DFT results

Calculations on Fe$_{2}$NiB [I$\bar{4}$, no. 82] with r2SCAN yield a compression modulus of 217 GPa.

With r2SCAN, we obtain for Rh$_{4}$Si$_{5}$ [P2$_{1}$/m, no. 11] a compression modulus of 197 GPa.

Calculations on Ni2ZnB [C2/m] with r2SCAN+rVV10 yield a compression modulus of 200 GPa.

Calculations on Zn8Ti7TcN16 [P1] with r2SCAN yield a compression modulus of 170 GPa.